Q: What does HISS+SOC give for triclinic C<sub>4</sub>Cl<sub>4</sub>S<sub>3</sub> (#2)?
A: The theoretical min. direct gap is 3.621 eV.

Task: estimate the WC result for tetragonal Ba<sub>2</sub>PbSn<sub>2</sub>O<sub>7</sub> (#139) (under an applied pressure of 10 GPa).
Answer: theoretical min. direct gap 2.988 eV